Computed values

cubic perovskite SnTiO₃ / r2SCAN (remark: doubtful) / electron effective mass 0.69 electron masses
trigonal W₄S₃Se₅ (P3m1), biaxially strained by -1% in the (0001) plane / GFN1-xTB (tight binding) / electron effective mass 0.67 electron masses